Computed values

compound, symmetry, case, method, unpaired electrons outside 4f shells (charge +1), unpaired electrons outside 4f shells (charge 0)
ScAl7N8, Cm, "Gd on Sc's site, an ordered alloy", r2SCAN meta-GGA, 1, 0.0